Relaxed structures from a DFT study of the reaction In(CH3)2* → InCH3* + CH3* (decomposition of an adsorbed fragment; the group's CH3 moves to a surface Ge atom that is three or more bonds from its site, and its In atom bonds to a surface Ge atom that is two bonds from its site) at the two atoms of one dimer (Ge-In(CH3)2 and Ge-CH3) on otherwise clean Ge(001)-2×1

They can include metastable forms and reference structures, such as a clean host or a free molecule. Learned potentials proposed many of the starting structures, and made any amorphous part.

A slab (C3Ge112H41In), relaxed in r2SCAN+rVV10 with the first 64 atoms held:
157
Lattice="16.001 0 0 0 16.001 0 0 0 25" pbc="T T F"
H 2 0.829 6
H 6 0.829 6
H 10.001 0.829 6
H 14.001 0.829 6
H 2 3.171 6
H 6 3.171 6
H 10.001 3.171 6
H 14.001 3.171 6
H 2 4.829 6
H 6 4.829 6
H 10.001 4.829 6
H 14.001 4.829 6
H 2 7.171 6
H 6 7.171 6
H 10.001 7.171 6
H 14.001 7.171 6
H 2 8.83 6
H 6 8.83 6
H 10.001 8.83 6
H 14.001 8.83 6
H 2 11.172 6
H 6 11.172 6
H 10.001 11.172 6
H 14.001 11.172 6
H 2 12.83 6
H 6 12.83 6
H 10.001 12.83 6
H 14.001 12.83 6
H 2 15.172 6
H 6 15.172 6
H 10.001 15.172 6
H 14.001 15.172 6
Ge 2 2 7
Ge 6 2 7
Ge 10.001 2 7
Ge 14.001 2 7
Ge 2 6 7
Ge 6 6 7
Ge 10.001 6 7
Ge 14.001 6 7
Ge 2 10.001 7
Ge 6 10.001 7
Ge 10.001 10.001 7
Ge 14.001 10.001 7
Ge 2 14.001 7
Ge 6 14.001 7
Ge 10.001 14.001 7
Ge 14.001 14.001 7
Ge 0 2 8.414
Ge 4 2 8.414
Ge 8.001 2 8.414
Ge 12.001 2 8.414
Ge 0 6 8.414
Ge 4 6 8.414
Ge 8.001 6 8.414
Ge 12.001 6 8.414
Ge 0 10.001 8.414
Ge 4 10.001 8.414
Ge 8.001 10.001 8.414
Ge 12.001 10.001 8.414
Ge 0 14.001 8.414
Ge 4 14.001 8.414
Ge 8.001 14.001 8.414
Ge 12.001 14.001 8.414
Ge 4.014 0 9.826
Ge 7.939 0 9.824
Ge 12.009 0 9.825
Ge 15.934 0 9.824
Ge 4.059 3.999 9.822
Ge 7.988 3.997 9.82
Ge 12.061 3.998 9.823
Ge 15.982 4.003 9.829
Ge 4.012 8 9.825
Ge 7.95 8.001 9.821
Ge 12.022 8 9.819
Ge 15.937 8.001 9.829
Ge 4.059 12.002 9.822
Ge 7.988 12.004 9.821
Ge 12.061 12.003 9.823
Ge 15.983 11.999 9.829
Ge 1.966 0.001 11.142
Ge 2.03 4.005 11.147
Ge 10.027 3.999 11.139
Ge 9.982 8.001 11.137
Ge 2.031 11.998 11.148
Ge 10.028 12.004 11.14
Ge 9.966 0 11.153
Ge 1.97 8 11.151
Ge 5.973 0 11.331
Ge 13.966 0 11.331
Ge 6.029 3.993 11.321
Ge 14.024 4.008 11.338
Ge 5.977 8 11.318
Ge 13.97 8 11.338
Ge 6.029 12.006 11.321
Ge 14.024 11.993 11.338
Ge 1.997 2.001 12.53
Ge 10.001 2.004 12.536
Ge 2.003 6.002 12.546
Ge 10.047 5.995 12.502
Ge 2.005 9.999 12.544
Ge 10.048 10.007 12.501
Ge 1.998 14.002 12.533
Ge 10.001 13.999 12.54
Ge 6.003 2 12.794
Ge 13.996 2.001 12.792
Ge 5.998 5.997 12.772
Ge 13.976 6.003 12.81
Ge 5.998 10.002 12.773
Ge 13.976 9.997 12.811
Ge 6.004 14 12.791
Ge 13.996 13.999 12.79
Ge 8.117 6.063 14.049
Ge 8.118 9.936 14.048
Ge 0.084 1.869 14.125
Ge 8.09 1.866 14.137
Ge 3.911 2.126 14.123
Ge 11.911 2.132 14.135
Ge 3.926 5.865 14.142
Ge 11.868 5.923 14.127
Ge 0.079 6.129 14.13
Ge 0.08 9.869 14.129
Ge 3.925 10.134 14.141
Ge 11.868 10.079 14.127
Ge 3.914 13.875 14.125
Ge 11.913 13.869 14.137
Ge 0.083 14.129 14.125
Ge 8.088 14.132 14.138
Ge 3.011 0 14.913
Ge 11.012 -0.001 14.92
Ge 0.98 3.999 14.912
Ge 9.028 3.975 14.922
Ge 3.035 7.999 14.931
Ge 0.979 11.998 14.911
Ge 9.028 12.024 14.921
Ge 11.315 8.002 15.338
Ge 8.785 7.999 15.434
Ge 0.621 -0.001 15.738
Ge 8.62 -0.001 15.746
Ge 3.369 3.987 15.743
Ge 11.406 4.022 15.724
Ge 0.639 7.999 15.736
Ge 3.369 12.013 15.74
Ge 11.405 11.979 15.724
H 5.853 5.557 17.032
H 13.11 7.996 17.13
C 12.02 8.003 17.176
In 6.964 8.022 17.329
H 5.292 10.163 17.448
H 6.952 10.748 17.648
H 11.679 7.115 17.708
H 11.69 8.899 17.702
C 6.242 6.071 17.913
C 6.249 9.967 17.938
H 7.069 5.481 18.313
H 5.452 6.141 18.66
H 6.094 9.996 19.016

A slab (C3Ge112H41In), relaxed in r2SCAN+rVV10 with the first 64 atoms held:
157
Lattice="16.001 0 0 0 16.001 0 0 0 25" pbc="T T F"
H 2 0.829 6
H 6 0.829 6
H 10.001 0.829 6
H 14.001 0.829 6
H 2 3.171 6
H 6 3.171 6
H 10.001 3.171 6
H 14.001 3.171 6
H 2 4.829 6
H 6 4.829 6
H 10.001 4.829 6
H 14.001 4.829 6
H 2 7.171 6
H 6 7.171 6
H 10.001 7.171 6
H 14.001 7.171 6
H 2 8.83 6
H 6 8.83 6
H 10.001 8.83 6
H 14.001 8.83 6
H 2 11.172 6
H 6 11.172 6
H 10.001 11.172 6
H 14.001 11.172 6
H 2 12.83 6
H 6 12.83 6
H 10.001 12.83 6
H 14.001 12.83 6
H 2 15.172 6
H 6 15.172 6
H 10.001 15.172 6
H 14.001 15.172 6
Ge 2 2 7
Ge 6 2 7
Ge 10.001 2 7
Ge 14.001 2 7
Ge 2 6 7
Ge 6 6 7
Ge 10.001 6 7
Ge 14.001 6 7
Ge 2 10.001 7
Ge 6 10.001 7
Ge 10.001 10.001 7
Ge 14.001 10.001 7
Ge 2 14.001 7
Ge 6 14.001 7
Ge 10.001 14.001 7
Ge 14.001 14.001 7
Ge 0 2 8.414
Ge 4 2 8.414
Ge 8.001 2 8.414
Ge 12.001 2 8.414
Ge 0 6 8.414
Ge 4 6 8.414
Ge 8.001 6 8.414
Ge 12.001 6 8.414
Ge 0 10.001 8.414
Ge 4 10.001 8.414
Ge 8.001 10.001 8.414
Ge 12.001 10.001 8.414
Ge 0 14.001 8.414
Ge 4 14.001 8.414
Ge 8.001 14.001 8.414
Ge 12.001 14.001 8.414
Ge 4.064 0 9.824
Ge 7.99 0.001 9.825
Ge 12.063 0 9.825
Ge 15.986 0 9.829
Ge 4.017 3.999 9.823
Ge 7.946 3.999 9.823
Ge 12.016 3.997 9.823
Ge 15.936 4.002 9.827
Ge 4.065 8 9.822
Ge 7.982 8.001 9.819
Ge 12.053 8 9.818
Ge 15.985 8.001 9.827
Ge 4.017 12.001 9.824
Ge 7.946 12.003 9.823
Ge 12.017 12.003 9.822
Ge 15.935 12 9.827
Ge 2.034 0.001 11.147
Ge 10.034 -0.001 11.15
Ge 1.969 3.999 11.142
Ge 9.979 4 11.146
Ge 2.031 8.002 11.142
Ge 10.026 8 11.135
Ge 1.968 12.003 11.142
Ge 9.98 11.998 11.145
Ge 6.031 0 11.328
Ge 14.027 0 11.336
Ge 5.975 4.002 11.324
Ge 13.967 4.004 11.338
Ge 6.027 8.001 11.328
Ge 14.018 8.001 11.325
Ge 5.975 12 11.324
Ge 13.966 11.999 11.338
Ge 1.998 2.003 12.537
Ge 9.994 1.999 12.539
Ge 1.998 6.001 12.528
Ge 9.963 6 12.505
Ge 1.999 10.002 12.531
Ge 9.962 10 12.507
Ge 1.999 14 12.536
Ge 9.994 13.998 12.534
Ge 5.999 2.002 12.784
Ge 13.994 2.003 12.8
Ge 6.027 5.994 12.784
Ge 13.996 6.014 12.802
Ge 6.027 10.008 12.783
Ge 13.994 9.988 12.801
Ge 6 14 12.785
Ge 13.993 14 12.802
Ge 3.916 1.872 14.127
Ge 11.905 1.86 14.142
Ge 0.085 2.128 14.133
Ge 8.076 2.133 14.134
Ge 0.097 5.871 14.14
Ge 8.121 5.954 14.097
Ge 3.929 6.118 14.1
Ge 11.866 6.055 14.1
Ge 3.931 9.886 14.101
Ge 11.866 9.949 14.101
Ge 0.096 10.127 14.141
Ge 8.119 10.05 14.099
Ge 0.086 13.87 14.132
Ge 8.08 13.871 14.129
Ge 3.916 14.13 14.127
Ge 11.902 14.144 14.139
Ge 0.989 -0.002 14.916
Ge 8.974 0.002 14.921
Ge 3.022 4.002 14.918
Ge 10.94 3.958 14.925
Ge 1.011 8 14.941
Ge 3.025 12.001 14.923
Ge 10.938 12.047 14.925
Ge 8.549 8.001 15.405
Ge 11.078 8.002 15.42
Ge 3.38 0.001 15.739
Ge 0.63 3.996 15.749
Ge 8.565 4.045 15.701
Ge 3.43 8.002 15.695
Ge 0.631 12.003 15.749
Ge 8.563 11.961 15.701
Ge 11.366 0.001 15.754
H 5.744 5.455 17.023
H 12.959 7.99 17.145
H 5.753 10.54 17.076
C 11.872 8.001 17.22
In 6.672 7.993 17.306
H 11.537 7.116 17.762
H 11.554 8.895 17.756
C 6 6.029 17.915
C 6.021 9.951 17.955
H 6.796 5.501 18.441
H 6.83 10.467 18.473
H 5.122 6.117 18.554
H 5.154 9.86 18.609

A slab (C3Ge112H41In), relaxed in r2SCAN+rVV10 with the first 64 atoms held:
157
Lattice="16.001 0 0 0 16.001 0 0 0 25" pbc="T T F"
H 2 0.829 6
H 6 0.829 6
H 10.001 0.829 6
H 14.001 0.829 6
H 2 3.171 6
H 6 3.171 6
H 10.001 3.171 6
H 14.001 3.171 6
H 2 4.829 6
H 6 4.829 6
H 10.001 4.829 6
H 14.001 4.829 6
H 2 7.171 6
H 6 7.171 6
H 10.001 7.171 6
H 14.001 7.171 6
H 2 8.83 6
H 6 8.83 6
H 10.001 8.83 6
H 14.001 8.83 6
H 2 11.172 6
H 6 11.172 6
H 10.001 11.172 6
H 14.001 11.172 6
H 2 12.83 6
H 6 12.83 6
H 10.001 12.83 6
H 14.001 12.83 6
H 2 15.172 6
H 6 15.172 6
H 10.001 15.172 6
H 14.001 15.172 6
Ge 2 2 7
Ge 6 2 7
Ge 10.001 2 7
Ge 14.001 2 7
Ge 2 6 7
Ge 6 6 7
Ge 10.001 6 7
Ge 14.001 6 7
Ge 2 10.001 7
Ge 6 10.001 7
Ge 10.001 10.001 7
Ge 14.001 10.001 7
Ge 2 14.001 7
Ge 6 14.001 7
Ge 10.001 14.001 7
Ge 14.001 14.001 7
Ge 0 2 8.414
Ge 4 2 8.414
Ge 8.001 2 8.414
Ge 12.001 2 8.414
Ge 0 6 8.414
Ge 4 6 8.414
Ge 8.001 6 8.414
Ge 12.001 6 8.414
Ge 0 10.001 8.414
Ge 4 10.001 8.414
Ge 8.001 10.001 8.414
Ge 12.001 10.001 8.414
Ge 0 14.001 8.414
Ge 4 14.001 8.414
Ge 8.001 14.001 8.414
Ge 12.001 14.001 8.414
Ge 4.064 0 9.824
Ge 7.99 0 9.825
Ge 12.062 0 9.824
Ge 15.986 0 9.829
Ge 4.017 4 9.824
Ge 7.945 3.999 9.824
Ge 12.016 3.998 9.823
Ge 15.936 4.002 9.827
Ge 4.065 8 9.822
Ge 7.982 8.001 9.819
Ge 12.052 8 9.818
Ge 15.985 8.001 9.826
Ge 4.017 12.001 9.824
Ge 7.945 12.002 9.823
Ge 12.016 12.003 9.822
Ge 15.935 11.999 9.827
Ge 2.033 0 11.147
Ge 10.034 0.001 11.15
Ge 1.969 3.999 11.142
Ge 9.979 4.002 11.146
Ge 2.032 8.001 11.142
Ge 10.025 8.001 11.135
Ge 1.968 12.002 11.142
Ge 9.979 11.999 11.145
Ge 6.03 0 11.328
Ge 14.026 0 11.335
Ge 5.975 4.002 11.325
Ge 13.967 4.003 11.337
Ge 6.027 8.001 11.329
Ge 14.017 8.001 11.324
Ge 5.974 12 11.325
Ge 13.966 11.999 11.337
Ge 1.998 2.003 12.538
Ge 9.994 2.001 12.538
Ge 1.999 6 12.529
Ge 9.962 6.002 12.507
Ge 1.998 10.001 12.531
Ge 9.961 10 12.507
Ge 1.997 13.998 12.536
Ge 9.993 14 12.534
Ge 5.999 2.002 12.785
Ge 13.992 2.002 12.799
Ge 6.026 5.994 12.786
Ge 13.995 6.014 12.8
Ge 6.025 10.007 12.784
Ge 13.994 9.988 12.799
Ge 5.998 14 12.786
Ge 13.992 14 12.801
Ge 3.916 1.873 14.129
Ge 11.904 1.86 14.141
Ge 0.083 2.128 14.131
Ge 8.077 2.131 14.132
Ge 0.096 5.871 14.139
Ge 8.12 5.954 14.099
Ge 3.928 6.121 14.103
Ge 11.867 6.055 14.099
Ge 3.929 9.882 14.102
Ge 11.866 9.949 14.099
Ge 8.119 10.047 14.098
Ge 0.095 10.126 14.14
Ge 0.083 13.87 14.132
Ge 8.079 13.87 14.13
Ge 3.914 14.13 14.128
Ge 11.901 14.143 14.138
Ge 0.985 -0.001 14.916
Ge 8.974 0 14.921
Ge 3.02 4.003 14.919
Ge 10.938 3.958 14.922
Ge 1.01 7.999 14.94
Ge 3.021 11.999 14.919
Ge 10.936 12.046 14.922
Ge 8.552 8 15.408
Ge 11.08 8.002 15.42
Ge 3.375 0 15.74
Ge 0.626 3.996 15.747
Ge 8.564 4.043 15.701
Ge 3.426 8.001 15.702
Ge 0.627 12.001 15.749
Ge 8.563 11.958 15.7
Ge 11.365 0 15.753
H 5.775 5.451 17.023
H 5.767 10.547 17.029
H 12.964 8.004 17.142
C 11.877 8.002 17.218
In 6.672 8.001 17.304
H 11.552 7.112 17.757
H 11.55 8.891 17.757
C 5.995 6.039 17.916
C 5.996 9.96 17.921
H 6.776 5.524 18.476
H 5.095 6.128 18.523
H 5.1 9.869 18.534
H 6.779 10.479 18.475

A slab (C3Ge112H43In), relaxed in r2SCAN+rVV10 with the first 64 atoms held:
159
Lattice="16.001 0 0 0 16.001 0 0 0 25" pbc="T T F"
H 2 0.829 6
H 6 0.829 6
H 10.001 0.829 6
H 14.001 0.829 6
H 2 3.171 6
H 6 3.171 6
H 10.001 3.171 6
H 14.001 3.171 6
H 2 4.829 6
H 6 4.829 6
H 10.001 4.829 6
H 14.001 4.829 6
H 2 7.171 6
H 6 7.171 6
H 10.001 7.171 6
H 14.001 7.171 6
H 2 8.83 6
H 6 8.83 6
H 10.001 8.83 6
H 14.001 8.83 6
H 2 11.172 6
H 6 11.172 6
H 10.001 11.172 6
H 14.001 11.172 6
H 2 12.83 6
H 6 12.83 6
H 10.001 12.83 6
H 14.001 12.83 6
H 2 15.172 6
H 6 15.172 6
H 10.001 15.172 6
H 14.001 15.172 6
Ge 2 2 7
Ge 6 2 7
Ge 10.001 2 7
Ge 14.001 2 7
Ge 2 6 7
Ge 6 6 7
Ge 10.001 6 7
Ge 14.001 6 7
Ge 2 10.001 7
Ge 6 10.001 7
Ge 10.001 10.001 7
Ge 14.001 10.001 7
Ge 2 14.001 7
Ge 6 14.001 7
Ge 10.001 14.001 7
Ge 14.001 14.001 7
Ge 0 2 8.414
Ge 4 2 8.414
Ge 8.001 2 8.414
Ge 12.001 2 8.414
Ge 0 6 8.414
Ge 4 6 8.414
Ge 8.001 6 8.414
Ge 12.001 6 8.414
Ge 0 10.001 8.414
Ge 4 10.001 8.414
Ge 8.001 10.001 8.414
Ge 12.001 10.001 8.414
Ge 0 14.001 8.414
Ge 4 14.001 8.414
Ge 8.001 14.001 8.414
Ge 12.001 14.001 8.414
Ge 7.982 0.002 9.829
Ge 15.978 0 9.833
Ge 4.022 3.999 9.829
Ge 7.947 4 9.829
Ge 12.005 4.003 9.834
Ge 15.939 3.998 9.824
Ge 4.043 7.995 9.816
Ge 7.981 7.996 9.816
Ge 12.065 7.991 9.812
Ge 15.983 8 9.822
Ge 4.014 12.008 9.816
Ge 7.957 12.004 9.817
Ge 12.038 12.012 9.809
Ge 15.951 12.004 9.824
Ge 4.058 15.999 9.83
Ge 12.044 15.997 9.836
Ge 1.974 4 11.141
Ge 2.021 8.002 11.148
Ge 10.031 7.978 11.116
Ge 1.983 11.995 11.149
Ge 10 12.032 11.117
Ge 2.026 0 11.155
Ge 9.963 4.023 11.177
Ge 10.009 15.992 11.174
Ge 5.984 4.003 11.34
Ge 13.969 4.002 11.33
Ge 6.009 7.98 11.304
Ge 14.024 8.001 11.326
Ge 5.976 12.012 11.301
Ge 13.985 12.008 11.327
Ge 6.028 15.999 11.342
Ge 14.014 15.993 11.343
Ge 10.09 10.005 12.404
Ge 1.988 2.006 12.542
Ge 9.99 2.008 12.549
Ge 1.945 5.993 12.51
Ge 1.978 10.003 12.529
Ge 1.986 13.996 12.54
Ge 9.936 6.027 12.566
Ge 9.998 13.99 12.561
Ge 6.007 9.999 12.716
Ge 5.996 2.001 12.806
Ge 13.988 2.003 12.795
Ge 6.028 6.005 12.811
Ge 14.011 6 12.792
Ge 14.037 10.005 12.778
Ge 5.991 13.986 12.803
Ge 13.968 13.997 12.814
Ge 8.177 10.013 13.86
Ge 11.909 10.004 14.025
Ge 3.904 1.854 14.142
Ge 11.905 1.863 14.148
Ge 0.071 2.126 14.138
Ge 0.104 5.907 14.126
Ge 3.888 6.021 14.052
Ge 11.894 6.053 14.094
Ge 3.93 9.956 14.088
Ge 0.121 10.09 14.123
Ge 0.068 13.865 14.135
Ge 3.9 14.133 14.137
Ge 11.86 14.081 14.141
Ge 8.082 2.138 14.15
Ge 8.096 5.953 14.216
Ge 8.072 13.911 14.17
Ge 2.945 3.951 14.933
Ge 10.957 3.968 14.947
Ge 2.96 12.032 14.938
Ge 0.97 15.995 14.921
Ge 9.027 0.027 14.963
Ge 0.674 7.999 15.288
Ge 11.204 8.063 15.344
Ge 11.265 11.991 15.291
Ge 3.169 7.977 15.352
Ge 8.69 8.115 15.362
Ge 8.762 11.855 15.417
Ge 0.566 4.016 15.738
Ge 0.579 11.978 15.736
Ge 11.41 15.978 15.742
Ge 8.582 4.016 15.764
Ge 3.361 15.993 15.751
H 11.809 11.928 16.734
H 0.216 8.001 16.764
H 4.98 7.848 17.144
H 13.047 7.994 17.104
In 7.819 9.973 17.105
C 3.892 7.903 17.18
C 11.962 8.076 17.16
H 3.505 7.013 17.678
H 11.564 7.239 17.734
H 3.589 8.788 17.738
H 11.699 9.012 17.654
H 5.369 10.679 18.037
C 6.234 10.269 18.559
H 5.96 9.34 19.054
H 6.583 10.997 19.291

A slab (C3Ge112H41In), relaxed in r2SCAN+rVV10 with the first 64 atoms held:
157
Lattice="16.001 0 0 0 16.001 0 0 0 25" pbc="T T F"
H 2 0.829 6
H 6 0.829 6
H 10.001 0.829 6
H 14.001 0.829 6
H 2 3.171 6
H 6 3.171 6
H 10.001 3.171 6
H 14.001 3.171 6
H 2 4.829 6
H 6 4.829 6
H 10.001 4.829 6
H 14.001 4.829 6
H 2 7.171 6
H 6 7.171 6
H 10.001 7.171 6
H 14.001 7.171 6
H 2 8.83 6
H 6 8.83 6
H 10.001 8.83 6
H 14.001 8.83 6
H 2 11.172 6
H 6 11.172 6
H 10.001 11.172 6
H 14.001 11.172 6
H 2 12.83 6
H 6 12.83 6
H 10.001 12.83 6
H 14.001 12.83 6
H 2 15.172 6
H 6 15.172 6
H 10.001 15.172 6
H 14.001 15.172 6
Ge 2 2 7
Ge 6 2 7
Ge 10.001 2 7
Ge 14.001 2 7
Ge 2 6 7
Ge 6 6 7
Ge 10.001 6 7
Ge 14.001 6 7
Ge 2 10.001 7
Ge 6 10.001 7
Ge 10.001 10.001 7
Ge 14.001 10.001 7
Ge 2 14.001 7
Ge 6 14.001 7
Ge 10.001 14.001 7
Ge 14.001 14.001 7
Ge 0 2 8.414
Ge 4 2 8.414
Ge 8.001 2 8.414
Ge 12.001 2 8.414
Ge 0 6 8.414
Ge 4 6 8.414
Ge 8.001 6 8.414
Ge 12.001 6 8.414
Ge 0 10.001 8.414
Ge 4 10.001 8.414
Ge 8.001 10.001 8.414
Ge 12.001 10.001 8.414
Ge 0 14.001 8.414
Ge 4 14.001 8.414
Ge 8.001 14.001 8.414
Ge 12.001 14.001 8.414
Ge 4.06 -0.001 9.828
Ge 7.985 0 9.83
Ge 15.977 0 9.83
Ge 4.022 4 9.83
Ge 7.948 4 9.827
Ge 12.004 4.003 9.832
Ge 15.941 3.999 9.824
Ge 4.044 7.994 9.815
Ge 7.981 7.996 9.816
Ge 12.063 7.991 9.813
Ge 15.982 8.001 9.823
Ge 4.016 12.007 9.818
Ge 7.96 12.005 9.819
Ge 12.037 12.013 9.811
Ge 15.952 12.003 9.826
Ge 12.041 15.996 9.839
Ge 2.027 0 11.147
Ge 1.973 3.998 11.145
Ge 2.021 8.002 11.15
Ge 10.03 7.977 11.119
Ge 10.002 12.031 11.124
Ge 9.964 4.022 11.175
Ge 1.983 11.997 11.154
Ge 10.009 15.987 11.184
Ge 6.029 -0.001 11.339
Ge 5.987 4.002 11.339
Ge 13.968 4 11.326
Ge 6.008 7.979 11.304
Ge 14.022 8 11.325
Ge 5.98 12.014 11.303
Ge 13.985 12.011 11.326
Ge 14.014 15.996 11.339
Ge 10.086 10.006 12.41
Ge 1.99 1.999 12.539
Ge 9.989 2.009 12.547
Ge 1.954 5.998 12.518
Ge 1.991 9.998 12.54
Ge 1.989 14.002 12.535
Ge 9.936 6.026 12.565
Ge 9.994 13.978 12.584
Ge 6.009 9.999 12.713
Ge 5.997 2 12.804
Ge 13.988 2.003 12.791
Ge 6.033 6.003 12.809
Ge 14.004 5.998 12.788
Ge 14.032 10.006 12.773
Ge 5.992 13.991 12.802
Ge 13.973 14.001 12.811
Ge 8.172 9.998 13.865
Ge 11.915 10.01 14.032
Ge 3.906 1.851 14.139
Ge 11.905 1.869 14.142
Ge 0.072 2.121 14.131
Ge 8.082 2.138 14.15
Ge 0.091 5.902 14.123
Ge 3.899 6.018 14.058
Ge 11.892 6.054 14.092
Ge 3.944 9.957 14.098
Ge 0.109 10.096 14.12
Ge 0.073 13.873 14.128
Ge 3.902 14.138 14.132
Ge 8.099 5.953 14.217
Ge 8.061 13.913 14.189
Ge 11.878 14.085 14.151
Ge 2.949 3.948 14.924
Ge 10.956 3.972 14.944
Ge 2.967 12.035 14.927
Ge 0.974 15.997 14.922
Ge 9.026 0.028 14.959
Ge 0.662 7.999 15.287
Ge 11.207 8.063 15.342
Ge 11.275 11.994 15.316
Ge 3.166 7.975 15.352
Ge 8.693 8.11 15.374
Ge 8.765 11.849 15.414
Ge 0.569 4.009 15.725
Ge 0.585 11.987 15.723
Ge 11.409 15.989 15.737
Ge 8.583 4.015 15.767
Ge 3.366 15.994 15.753
H 4.981 7.829 17.14
H 13.056 7.986 17.094
In 7.817 9.979 17.106
C 3.893 7.888 17.178
C 11.971 8.073 17.156
H 11.715 9.011 17.648
H 3.502 6.995 17.667
H 11.572 7.238 17.732
H 3.594 8.769 17.744
H 5.356 10.637 18.043
C 6.228 10.238 18.562
H 5.97 9.299 19.047
H 6.563 10.965 19.302

A slab (C3Ge112H43In), relaxed in r2SCAN+rVV10 with the first 64 atoms held:
159
Lattice="16.001 0 0 0 16.001 0 0 0 25" pbc="T T F"
H 2 0.829 6
H 6 0.829 6
H 10.001 0.829 6
H 14.001 0.829 6
H 2 3.171 6
H 6 3.171 6
H 10.001 3.171 6
H 14.001 3.171 6
H 2 4.829 6
H 6 4.829 6
H 10.001 4.829 6
H 14.001 4.829 6
H 2 7.171 6
H 6 7.171 6
H 10.001 7.171 6
H 14.001 7.171 6
H 2 8.83 6
H 6 8.83 6
H 10.001 8.83 6
H 14.001 8.83 6
H 2 11.172 6
H 6 11.172 6
H 10.001 11.172 6
H 14.001 11.172 6
H 2 12.83 6
H 6 12.83 6
H 10.001 12.83 6
H 14.001 12.83 6
H 2 15.172 6
H 6 15.172 6
H 10.001 15.172 6
H 14.001 15.172 6
Ge 2 2 7
Ge 6 2 7
Ge 10.001 2 7
Ge 14.001 2 7
Ge 2 6 7
Ge 6 6 7
Ge 10.001 6 7
Ge 14.001 6 7
Ge 2 10.001 7
Ge 6 10.001 7
Ge 10.001 10.001 7
Ge 14.001 10.001 7
Ge 2 14.001 7
Ge 6 14.001 7
Ge 10.001 14.001 7
Ge 14.001 14.001 7
Ge 0 2 8.414
Ge 4 2 8.414
Ge 8.001 2 8.414
Ge 12.001 2 8.414
Ge 0 6 8.414
Ge 4 6 8.414
Ge 8.001 6 8.414
Ge 12.001 6 8.414
Ge 0 10.001 8.414
Ge 4 10.001 8.414
Ge 8.001 10.001 8.414
Ge 12.001 10.001 8.414
Ge 0 14.001 8.414
Ge 4 14.001 8.414
Ge 8.001 14.001 8.414
Ge 12.001 14.001 8.414
Ge 7.965 0.001 9.835
Ge 4.048 4.001 9.826
Ge 7.96 4.002 9.824
Ge 12.015 4.002 9.839
Ge 15.966 3.997 9.828
Ge 4.036 7.994 9.823
Ge 7.961 7.996 9.825
Ge 12.043 7.991 9.803
Ge 15.973 8 9.813
Ge 4.042 12.007 9.812
Ge 7.97 12.003 9.812
Ge 12.047 12.014 9.815
Ge 15.976 12.006 9.827
Ge 4.028 15.998 9.84
Ge 12.025 15.997 9.832
Ge 15.947 15.999 9.824
Ge 2.01 4 11.141
Ge 1.994 7.999 11.143
Ge 10.018 7.979 11.117
Ge 2.019 11.996 11.145
Ge 10.009 12.031 11.119
Ge 9.973 4.023 11.18
Ge 1.973 15.999 11.156
Ge 9.995 15.991 11.176
Ge 6.011 4.014 11.341
Ge 13.994 3.99 11.33
Ge 5.994 7.981 11.334
Ge 14.006 8.001 11.296
Ge 6.004 11.998 11.301
Ge 14.01 12.021 11.327
Ge 13.988 15.993 11.336
Ge 6.004 15.998 11.35
Ge 10.087 10.004 12.407
Ge 2.002 2.004 12.539
Ge 9.993 2.006 12.55
Ge 2.031 5.992 12.51
Ge 2.059 10.002 12.517
Ge 2 13.993 12.543
Ge 9.938 6.029 12.568
Ge 10.001 13.989 12.565
Ge 5.988 10.004 12.746
Ge 14.011 10 12.748
Ge 6.004 2.007 12.799
Ge 13.995 1.997 12.802
Ge 6.004 5.999 12.839
Ge 13.986 6.007 12.763
Ge 6.002 13.979 12.795
Ge 13.972 14.002 12.822
Ge 8.173 10.007 13.86
Ge 11.904 10.002 14.032
Ge 0.086 1.856 14.137
Ge 11.908 1.855 14.148
Ge 3.916 2.13 14.135
Ge 3.879 5.91 14.108
Ge 0.093 6.031 14.068
Ge 11.891 6.053 14.101
Ge 0.112 9.976 14.06
Ge 3.913 10.074 14.121
Ge 3.919 13.865 14.136
Ge 0.081 14.143 14.14
Ge 11.862 14.083 14.146
Ge 8.085 2.138 14.15
Ge 8.094 5.954 14.212
Ge 8.076 13.903 14.174
Ge 1.038 3.953 14.937
Ge 10.963 3.962 14.946
Ge 1.049 12.05 14.941
Ge 3.023 15.998 14.923
Ge 9.021 0.023 14.963
Ge 0.848 8.005 15.321
Ge 3.35 7.987 15.312
Ge 11.267 11.992 15.296
Ge 8.685 8.115 15.368
Ge 11.199 8.062 15.351
Ge 8.762 11.844 15.419
Ge 3.418 4.022 15.727
Ge 3.436 11.973 15.728
Ge 0.631 15.999 15.75
Ge 11.406 15.978 15.749
Ge 8.592 4.018 15.762
H 0.258 8.008 16.746
H 11.818 11.924 16.736
H 13.049 7.993 17.108
In 7.849 9.97 17.137
H 5.055 7.822 17.191
C 3.969 7.931 17.181
C 11.964 8.075 17.166
H 3.525 7.075 17.687
H 11.566 7.238 17.739
H 3.693 8.848 17.701
H 11.702 9.011 17.661
H 5.465 10.686 18.216
C 6.339 10.221 18.674
H 6.065 9.268 19.12
H 6.743 10.89 19.433
